Simulation summary

| Crystal | Space group | Functional | Density of states within about 0.4 eV of the Fermi level [states/eV per atom] |
|---|---|---|---|
| Ga$_{4}$CoRh$_{2}$La | R$\bar{3}$m, #166 | r²SCAN | 0.453 |
| In$_{2}$Ba$_{4}$O | P2$_{1}$/m, #11 | HSE12 | 0.528 |
| Pt$_{2}$Si$_{3}$ | P6$_{3}$/mmc, #194 | GGA-PBEsol | 0.294 |
| GaIrBa$_{2}$N | P4/mmm, #123 | LDA | 0.551 |